{"compound": "Li2RhIn", "space_group": "#216", "method": "HISS", "volume [Å³/atom]": 15}
{"compound": "LaRhAl4Si2", "space_group": "#123", "method": "PET-OMat-S (machine-learned potential)", "remark": "without LO-TO splitting", "top optical phonon [cm-1]": 426}
{"compound": "Mo2W5", "space_group": "#166", "system": "on the lattice of Ti2W5", "method": "PBEsol", "resistivity from phonons at 300 K (in the basal plane) [μΩ cm]": 5.828, "resistivity from phonons at 300 K (along c) [μΩ cm]": 5.397, "electron-phonon coupling constant λ": 0.304, "electrons' mean free path at 300 K [nm]": 15.38}
{"compound": "Ge2ClF5", "space_group": "#107", "method": "HSE06", "volume [Å³/atom]": 18}
{"compound": "ZrReSn2S8", "space_group": "C2/m", "method": "r2SCAN", "remark": "without LO-TO splitting", "top optical phonon [cm-1]": 356}
{"compound": "CuGePAs", "space_group": "#160", "method": "HSE06", "remark": "doubtful: it includes the strain energy of another functional's geometry", "energy of formation [eV/atom]": 0.0}
{"compound": "CdIn2SeTe3", "space_group": "#1", "method": "HSE06", "calculated band gap [eV]": 1.6}
{"compound": "Heusler TiRu2Ga", "method": "LDA", "volume [Å³/atom]": 13}
{"compound": "LaIrAl5", "space_group": "#123", "method": "r2SCAN", "energy of formation [eV/atom]": -0.6}
{"compound": "CrNiF6", "space_group": "R-3", "method": "PET-OMat-S (machine-learned potential)", "volume [Å³/atom]": 13}
{"compound": "beta-GaSe", "space_group": "#194", "system": "-0.75% uniaxial strain along [1-100]", "experimental value": "unstrained GaSe (hexagonal, P63/mmc): band gap = 2.09 eV", "method": "HSE06+D3", "calculated band gap [eV]": 2.0}
{"compound": "HfSiO4", "space_group": "I41/amd", "experimental value": "HfSiO4 (amorphous): band gap = 6.0 eV", "method": "GLLB-SC", "calculated band gap [eV]": 8.8}